When the titanium niobium vanadium nitride Ti₂NbVN₄ (space group #47) (-3% (001) biaxial strain) is calculated with r2SCAN, the density of states within about 0.2 eV of the Fermi level is 0.536 states/eV per atom, the energy relative to the unstrained cell is 33.20 meV/atom and the mean in-plane stress, positive in tension is -18.63 GPa. When Co1 Ge1 Ni1 Si1 (space group #25) (-3% biaxial (100) strain at constant perpendicular cell length) is calculated with LAK (remark: doubtful: the average over energy may be far from the value at the Fermi level itself, and can even change the other way), the density of states within about 0.2 eV of the Fermi level is 0.495 states/eV per atom. We ran rSCAN on the indium carbide InC (space group #225) and found that its density of states within about 0.2 eV of the Fermi level is 0.506 states/eV per atom and its mean Fermi velocity is 8.008 10⁵ m/s. When O1 Pb3 Si1 (space group #221) is calculated with LDA (remark: doubtful), the density of states within about 0.2 eV of the Fermi level is 0.241 states/eV per atom. When the titanium aluminum nitride TiAl₃N₄ (space group #221) (at the lattice parameters of TiGa₃N₄) is calculated with PBEsol, the density of states within about 0.2 eV of the Fermi level is 0.204 states/eV per atom, the largest spin moment on one atom is 0.000 μB and the spin polarisation near the Fermi level is 3.44 %. When the chromium molybdenum nitride CrMoN₂ (space group #8) is calculated with r2SCAN, the density of states within about 0.2 eV of the Fermi level is 0.525 states/eV per atom and the mean Fermi velocity is 3.945 10⁵ m/s. When the W-Mo compound W₆Mo (space group #148) (+4.5% (0001) biaxial strain) is calculated with r2SCAN (remark: doubtful), the density of states within about 0.2 eV of the Fermi level is 0.403 states/eV per atom. When Ta4GeC3 (space group P-43m) (+1.5% uniaxial strain along [001]) is calculated with PBE+SOC, the density of states within about 0.2 eV of the Fermi level is 0.384 states/eV per atom. When Sr (space group #229) (-0.8% (001) biaxial strain) is calculated with PBEsol+SOC, the density of states within about 0.2 eV of the Fermi level is 1.135 states/eV per atom. We ran r2SCAN on the europium selenide EuSe (space group #225) (at the lattice parameters of EuS) (remark: doubtful) and found that its density of states within about 0.2 eV of the Fermi level is 0.576 states/eV per atom and its spin polarisation near the Fermi level is 79.14 %. We ran vdW-DF on Cl2 Mo1 P2 Ta1 (space group #187) (at 2 gigapascals) and found that its density of states within about 0.2 eV of the Fermi level is 0.704 states/eV per atom. We ran LDA on Co2P (space group Fm-3m) (+2.25% biaxial strain in the (001) plane) and found that its density of states within about 0.2 eV of the Fermi level is 0.555 states/eV per atom, its mean Fermi velocity is 4.619 10⁵ m/s, its energy relative to the unstrained cell is 18.00 meV/atom and its mean in-plane stress, positive in tension is 11.28 GPa. We ran PBE on the Re-Ag compound Re₂Ag (space group #69) and found that its density of states within about 0.2 eV of the Fermi level is 0.615 states/eV per atom and its mean Fermi velocity is 6.631 10⁵ m/s. We ran PBEsol on the Li-Cd-Al compound LiCd₂Al₂ (space group #129) (remark: doubtful) and found that its density of states within about 0.2 eV of the Fermi level is 0.358 states/eV per atom. When the indium hafnium tantalum silicide In₂HfTaSi₂ (space group #164) (at the lattice parameters of In₂HfZrSi₂) is calculated with PBE, the density of states within about 0.2 eV of the Fermi level is 0.609 states/eV per atom. We ran PBEsol on ZnZrH6 (space group R-3m) (remark: doubtful) and found that its density of states within about 0.2 eV of the Fermi level is 0.085 states/eV per atom.